Simulation summary

DFT-r2SCAN run on TiV2B4 (Immm), (001) surface finished: surface energy per unit area = 4.01 J/m^2
DFT (LDA) run on intermetallic Mo5Cr4(321) (I4/mmm, No. 139), no spin finished: surface energy per unit area = 3.42 J/m^2
DFT-r2SCAN run on Pd3Pb (Pm-3m), (211) surface finished: surface energy per unit area = 1.29 J/m^2
DFT-r2SCAN run on Ba3InN (Pm-3m), (211) surface finished: surface energy per unit area = 0.34 J/m^2
DFT-r2SCAN run on intermetallic BaPt5(11-21) (P6/mmm, No. 191) finished: surface energy per unit area = 1.47 J/m^2
DFT-r2SCAN run on intermetallic Nb2Mo(114) (I4/mmm, No. 139) finished: surface energy per unit area = 2.76 J/m^2
r2SCAN+rVV10 run on L21 Ni2TaGa(211), no spin finished: surface energy per unit area = 2.59 J/m^2
DFT-r2SCAN run on LaIrCu (Imma), (001) surface finished: surface energy per unit area = 1.14 J/m^2
DFT-r2SCAN run on tetragonal WSi2 (I4/mmm), (110) surface finished: surface energy per unit area = 2.43 J/m^2
DFT-r2SCAN run on MgZn2P2 (magnesium zinc phosphide) (P-3m1, No. 164), (20-21)-oriented surface finished: surface energy per unit area = 0.66 J/m^2
DFT-r2SCAN run on intermetallic Tb3Ir3Ga8(001) (Immm, No. 71) finished: surface energy per unit area = 1.20 J/m^2
r2SCAN+U run on ramsdellite TiO2(101) finished: surface energy per unit area = 0.68 J/m^2 [measured: TiO2 (rutile, P42/mnm): mean surface energy 2.2 J/m² (surface enthalpy)]
r2SCAN+rVV10 run on La4AuTe3 (Pm-3m), (100) surface finished: surface energy per unit area = 0.63 J/m^2
DFT-r2SCAN run on Zr3AlC2 MAX phase (P63/mmc), (10-10) surface finished: surface energy per unit area = 1.88 J/m^2
DFT-r2SCAN run on Sc2TiIr5B2 (P4/mbm), (311) surface, another cut finished: surface energy per unit area = 2.36 J/m^2
DFT-r2SCAN run on Dy3SiS2(103) (Immm, No. 71) finished: surface energy per unit area = 0.78 J/m^2
DFT-r2SCAN run on Li3GdSb2 (lithium gadolinium antimonide) (P-3m1, No. 164), (0001)-oriented surface finished: surface energy per unit area = 0.50 J/m^2
DFT-r2SCAN run on intermetallic MnCo5Ga2(01-15) (R-3m, No. 166) finished: surface energy per unit area = 2.29 J/m^2
DFT-r2SCAN run on SrLaInO4 (Pmc21), (111) surface finished: surface energy per unit area = 0.89 J/m^2
DFT-r2SCAN run on intermetallic Ti4Nb3Al9(100) (P4/mmm, No. 123) finished: surface energy per unit area = 2.00 J/m^2
DFT-PBEsol run on ε-Ti2N(111) finished: surface energy per unit area = 2.63 J/m^2
DFT-r2SCAN run on Ca3GaO (Pm-3m), (210) surface finished: surface energy per unit area = 0.95 J/m^2
DFT-r2SCAN run on Zn2SiO5(211) (Imm2, No. 44) (remark: may be polar) finished: surface energy per unit area = 1.06 J/m^2
r2SCAN+rVV10 run on spinel La2CdSe4(310) finished: surface energy per unit area = 0.59 J/m^2